DFT results

r²SCAN predicts that LaBiCu2S4 in Pm has a high-frequency relative permittivity of 9.63, a lowest optical phonon frequency of 45 1/cm, a highest Γ-point phonon frequency including LO–TO splitting of 325 1/cm and a frequency ω for in-phase motion of copper and its periodic copies of 106 1/cm.
the Bethe-Salpeter equation (on r²SCAN's bands) predicts that LuSbO3 in R3m (gap: G0W0) has a S_1 exciton binding energy (BSE) of 0.615 eV, an E(first bright exciton) − E(S_1) of 0.000 meV, a total oscillator strength f_tot of the first bright exciton of 3.73 per nm³, a polarization-maximized oscillator strength of the lowest bright excitonic transition of 5.6 per nm³ and a ΔE_ST of 548.0 meV.
r²SCAN+rVV10 gives LaThN2Br in C2/m a magnetic moment per atom of 0.00 Bohr magnetons per atom.
r²SCAN gives V2Mg3O8 in Cmce a magnetic moment per atom of 0.00 Bohr magnetons per atom.